DFT results

| Compound | Case | Method | Remark | Nuclear quadrupole interaction constant C_Q(¹¹⁵In) [MHz] |
|---|---|---|---|---|
| low-density a-InGaZnO4 (ρ = 5.24 g/cm³) | In atom (bonded to 4 O; 3.72 Å from the defect) at an O vacancy holding one H (charge +1; as H on metal; the missing O was bonded to 2 In, 1 Ga and 1 Zn; nearest metals Ga at 1.8 Å, Zn at 2.0 Å, In at 2.5 Å, In at 3.1 Å and In at 3.7 Å) | HSE06 on r2SCAN geometries | such values missed their lab check, which had only other elements; a learned potential made the glass; the sign means little, as η is near 1 | -265 |